MnCdV2O7 (space group C2) was studied in DFT-PBEsol (remark: not the ground state; doubtful: it includes the strain energy of another functional's geometry), where its formation enthalpy equals -2.05 eV atom⁻¹. Within r2SCAN+rVV10, Hf2S2Se2Te2Zr (space group C2, No. 5) (remark: doubtful: it includes the strain energy of another functional's geometry) is found to have a formation enthalpy of -1.47 eV atom⁻¹. Within DFT-PBE, ordered Na0.5Li1.5CO3 (space group C2/m, No. 12) is found to have a formation enthalpy of -1.79 eV atom⁻¹. Within PET-OMAD-S+D3(BJ) (machine-learned potential), Sb2SeTe2 (space group R3m, No. 160) is found to have a formation enthalpy of -0.15 eV atom⁻¹. Within DFT-PBEsol, Fe2P-type GePt2 (space group P-62m, No. 189) (remark: doubtful: it includes the strain energy of another functional's geometry) is found to have a formation enthalpy of -0.37 eV atom⁻¹. testibiopalladite (PdSbTe) was studied in DFT-r2SCAN, where its formation enthalpy equals -0.38 eV atom⁻¹. Within PET-OMAD-S (machine-learned potential), Sn2SiGe3N8 (space group Pm) is found to have a formation enthalpy of -0.19 eV atom⁻¹. ordered Cs0.75Rb0.25Cl0.5Br0.5 (space group I4/mmm, No. 139) was studied in PET-OMAD-S (machine-learned potential), where its formation enthalpy equals -1.93 eV atom⁻¹. AsCdPSn (space group I2_12_12_1, No. 24) was studied in DFT (LDA), where its formation enthalpy equals -0.06 eV atom⁻¹. CdHgSSe (space group R3m) was studied in SevenNet-0 (machine-learned potential), where its formation enthalpy equals -0.40 eV atom⁻¹. AlAsGa2P2 (space group P3m1, No. 156) was studied in r2SCAN+D3(BJ)-ATM (remark: doubtful: it includes the strain energy of another functional's geometry), where its formation enthalpy equals -0.55 eV atom⁻¹. Sc2Ge2SeS4 (space group P3m1) was studied in DFT (LDA) (remark: doubtful: it includes the strain energy of another functional's geometry), where its formation enthalpy equals -1.18 eV atom⁻¹. 4H-tin disulfide was studied in SevenNet-0 (machine-learned potential) (remark: doubtful: it includes the strain energy of another functional's geometry), where its formation enthalpy equals -0.36 eV atom⁻¹. Experiment gives SnS2 (P-3m1) a formation enthalpy of -0.578 eV/atom (298 K). A sheet of alpha-GeSe (space group Pnma) (1 layer) was studied in DFT (LDA) (remark: doubtful: it includes the strain energy of another functional's geometry), where its formation enthalpy equals -0.10 eV atom⁻¹. Within DFT-PBEsol, Li4AlGa3O8 (space group C2) is found to have a formation enthalpy of -2.24 eV atom⁻¹. Be2IP (space group R3m, No. 160) was studied in PET-MAD-S 1.6+D3(BJ) (machine-learned potential), where its formation enthalpy equals -0.35 eV atom⁻¹.